Computed values

transition-state theory on HSE06-D3(BJ)//r2SCAN+rVV10 run on a-SiO2 (4.1 OH/nm²), reaction O-H* + SiH3(NiPr2) → O-SiH2(NiPr2)* + H2 (first ligand exchange), 1.45 nm² cell (remark: r2SCAN+rVV10 missed its lab check on barriers; one patch of a glass that a learned potential made) finished: log10(k_f/s⁻¹) at 100 °C starting from the adsorbed pre-reaction complex = -8.7, log10(k_f/s⁻¹) at 200 °C starting from the adsorbed pre-reaction complex = -4.2, log10(k_f/s⁻¹) at 300 °C starting from the adsorbed pre-reaction complex = -1.3, log10(k_f/s⁻¹) at 400 °C starting from the adsorbed pre-reaction complex = 0.8
transition-state theory on RPBE//r2SCAN+rVV10 run on NH2/NH-terminated β-Si3N4(0001) (6.0 and 6.0 nm⁻², respectively), reaction N-H* + N-InMe2* → (N)2InMe* + CH4 (later ligand exchange; following N-H* + InMe3 → N-InMe2* + CH4; the grafted In is bonded to one N and two NH2 of the surface), 1.50 nm² cell (remark: r2SCAN+rVV10 missed its lab check on barriers) finished: common logarithm of the barrier-crossing rate coefficient in s⁻¹ at 100 °C = -2.1, common logarithm of the barrier-crossing rate coefficient in s⁻¹ at 200 °C = 1.0, common logarithm of the barrier-crossing rate coefficient in s⁻¹ at 300 °C = 3.1, common logarithm of the barrier-crossing rate coefficient in s⁻¹ at 400 °C = 4.5